DFT results

antipolar orthorhombic (Pbca) ZrO2 with Gd on 6.25% of the cation sites and compensating vacancies on 1.56% of the O sites (clamped to the polar phase's (111) plane at 0% biaxial strain, in its own lowest orientation, one quasi-random Zr30Gd2O63 cell) was studied in r²SCAN+rVV10, where its mean atomic charge of Gd from Bader analysis equals 2.19 e, its mean atomic charge of Zr from Bader analysis equals 2.69 e and its mean atomic charge of O from Bader analysis equals -1.35 e.
Si–N bond cleavage in SiH$_3$–NHSiH$_3$ (cluster model of H-rich nitride or polysilazane) by H$_3$PO$_4$ in aqueous solution (3 extra explicit H2O, [etchant] = 1 M, direct route, no adduct) was studied in B3LYP-D4/C-PCM (remark: this method missed its lab check; ωB97M-V's Si-N barriers are far below those from measured etch rates), where its free-energy increase ΔG at 25 °C between the two states identified by ωB97M-V as setting the barrier equals 61.5 kJ/mol.